Calculated properties

At the r2SCAN meta-GGA level, hexagonal W$_{2}$TiCN$_{2}$ (space group P$\bar{6}$m2) shows a N(E) within ~0.2 eV of E$_{F}$ of 0.228 states/eV per atom.
According to DFT-LDA, the (010) surface of RuRhCoAl3 (space group Amm2) (8.3 Å film) has a N(E) within ~0.2 eV of E$_{F}$ of 0.735 states/eV per atom.